Simulation summary

Ta2Ti3CN4 [P-6m2] / DFT-PBEsol / bulk elastic modulus: 295 GPa
RhPt2 [P-3m1] / DFT-r2SCAN / bulk elastic modulus: 276 GPa
Ag3K2RbSb2 [R-3m] / DFT-PBEsol / bulk elastic modulus: 22 GPa
BaCa2PSb [P4mm] / DFT-PBEsol / bulk elastic modulus: 28 GPa
InGa3Sb4 [Pm] / DFT-PBEsol / bulk elastic modulus: 48 GPa
CrMnNb2 [Fm-3m] / DFT-r2SCAN / bulk elastic modulus: 225 GPa
Al4Mo2Sc [I4/mmm] / DFT-PBEsol / bulk elastic modulus: 144 GPa
ordered AlAs0.5Sb0.5 [I-42d] / DFT (LDA) / bulk elastic modulus: 65 GPa